formula, symmetry, functional, remark, orientationally averaged effective hole mass (harmonic average) [m0]
LuYO4, No. 8, r²SCAN, doubtful, 2.096